At the HSE06 level, Al$_\text{Si}$-Cl$_\text{C}$ in 4H-SiC (in its lowest form at each charge) (remark: not checked against measurements) shows a relaxation volume for q = +2, E$_F$ at the VBM of 12.4 Å³, a ΔV$_{rel}$ (q = +2, E$_F$ = E$_C$) of 13.2 Å³, a dE_f/dε_∥ ((001) biaxial strain, tension positive, charge state +2, E$_F$ = E$_{VBM}$) of -453 meV/% and a strain derivative of the defect formation energy under uniaxial tension along [100], charge state +2, Fermi level at the VBM of -179 meV/%.
According to DD-r2SCAN, Si$_\text{La}$-Y$_\text{La}$ in A-La$_2$O$_3$ (in its lowest form at each charge) (remark: not checked against measurements) has a relaxation volume for q = +1, E$_F$ at the VBM of -8.1 Å³, a ΔV$_{rel}$ (q = +1, E$_F$ = E$_C$) of -7.6 Å³, a dE_f/dε_∥ ((001) biaxial strain, tension positive, charge state +1, E$_F$ = E$_{VBM}$) of 403 meV/% and a strain derivative of the defect formation energy under uniaxial tension along [100], charge state +1, Fermi level at the VBM of 78 meV/%.
According to r²SCAN, Be on Ga's site next to a vacancy of O in beta-Ga2O3 (space group C2/m) (in its lowest form at each charge) (remark: not checked against measurements) has a relaxation volume for q = -1, E$_F$ at the VBM of -2.6 Å³, a ΔV$_{rel}$ (q = -1, E$_F$ = E$_C$) of -9.8 Å³, a dE_f/dε_∥ ((001) biaxial strain, tension positive, charge state -1, E$_F$ = E$_{VBM}$) of 81 meV/% and a strain derivative of the defect formation energy under uniaxial tension along [100], charge state -1, Fermi level at the VBM of -73 meV/%.
According to r²SCAN, the Ti$_\text{Al}$ defect in AlAs (in its lowest form at each charge) (remark: not checked against measurements) has a relaxation volume ΔV$_{rel}$ of the 0 charge state of 5.6 Å³, a minimum dE_f/dε over defect orientations for biaxial tensile strain in the (001) plane, charge state 0 of -37 meV/%, a largest (most positive or least negative) strain derivative of the formation energy among defect orientations, (001) biaxial tension, q = 0 of -9 meV/%, a strain sensitivity of the defect formation energy under [110] uniaxial tensile stress, signed minimum over orientations (q = 0) of -18 meV/% and a strain derivative of the defect formation energy for uniaxial stress along [110] (tensile strain positive), charge state 0, maximum over defect orientations of -4 meV/%.
According to r²SCAN, Ga on As's site next to interstitial Li in zinc-blende GaAs (space group F-43m) (in its lowest form at each charge) has a relaxation volume ΔV$_{rel}$ of the 0 charge state of 10.9 Å³, a minimum dE_f/dε over defect orientations for biaxial tensile strain in the (001) plane, charge state 0 of -73 meV/%, a largest (most positive or least negative) strain derivative of the formation energy among defect orientations, (001) biaxial tension, q = 0 of -48 meV/%, a strain sensitivity of the defect formation energy under [110] uniaxial tensile stress, signed minimum over orientations (q = 0) of -49 meV/% and a strain derivative of the defect formation energy for uniaxial stress along [110] (tensile strain positive), charge state 0, maximum over defect orientations of 2 meV/%.
According to r²SCAN, Al$_\text{Si}$-Al$_\text{Si}$ in β-Si$_3$N$_4$ (in its lowest form at each charge) (remark: the pair may not be bound; not checked against measurements) has a relaxation volume for q = -2, E$_F$ at the VBM of 9.7 Å³, a ΔV$_{rel}$ (q = -2, E$_F$ = E$_C$) of 5.0 Å³, a dE_f/dε_∥ ((001) biaxial strain, tension positive, charge state -2, E$_F$ = E$_{VBM}$) of -195 meV/%, a strain derivative of the defect formation energy for uniaxial stress along [100] (tensile strain positive), charge state -2, E$_F$ at the VBM, minimum over defect orientations of -72 meV/% and a max. dE_f/dε over orientations (uniaxial stress ∥ [100], tensile ε > 0, q = -2, E$_F$ = E$_{VBM}$) of -43 meV/%.
At the DD-r2SCAN level, Hf$_\text{Ge}$-N$_\text{O}$ in hexagonal GeO$_2$ (in its lowest form at each charge) (remark: the pair may not be bound; not checked against measurements) shows a relaxation volume ΔV$_{rel}$ of the 0 charge state of 19.2 Å³.
At the r²SCAN level, Ar trapped at a vacancy of Si in TiSi$_2$ (space group Cmcm, no. 63) (the lowest of the inequivalent Si sites, Ar next to 4 Ti and 8 Si) (remark: rough, from a coarse k-mesh) shows a trace of the relaxation volume tensor of 14.9 Å³.
At the DD-r2SCAN level, C$_\text{N}$-Zr$_\text{Al}$ in AlN (in its lowest form at each charge) (remark: not checked against measurements) shows a relaxation volume for q = +1, E$_F$ at the VBM of 11.4 Å³, a ΔV$_{rel}$ (q = +1, E$_F$ = E$_C$) of 18.4 Å³, a dE_f/dε_∥ ((001) biaxial strain, tension positive, charge state +1, E$_F$ = E$_{VBM}$) of -263 meV/% and a strain derivative of the defect formation energy under uniaxial tension along [100], charge state +1, Fermi level at the VBM of -94 meV/%.
According to r²SCAN, an added Al atom in RuAl (space group Pm-3m) (having taken the site of one Ru, which it pushed off) (remark: may depend on the cell's size) has a relaxation volume in a 216-site supercell of 26.4 Å³, a shortest defect–Ru distance of 2.23 angstrom and a Bader charge of the Al defect atom of 1.64 e.
According to DD-r2SCAN, La on Hf's site next to Mg on Hf's site in HfO2 (space group Pca21) (in its lowest form at each charge) (remark: not checked against measurements) has a relaxation volume ΔV$_{rel}$ of the 0 charge state of 12.9 Å³.
According to PBEsol, the Cr$_\text{i}$ defect in fluorite CaF$_2$ (in the lowest form on its migration path) (remark: depends on the cell's size; not checked against measurements) has a relaxation volume for q = +1, E$_F$ at the VBM of 13.7 Å³ and a ΔV$_{rel}$ (q = +1, E$_F$ = E$_C$) of 24.6 Å³.